Calculated properties

tantalum molybdenum nitride Ta2MoN3 (space group P-62m, hexagonal) by r2SCAN => shear modulus G 204 GPa, Young modulus 514 GPa
GeSi8C9 (space group P3m1), compare: mixture by LDA against the same mixture relaxed again => energy above the competing phase assemblage in the local-density approximation 48 meV per atom